Simulation summary

At the r²SCAN level, Ca2ScCu4Ge3 in P-4m2 shows a volume of 18.0 Å3/atom.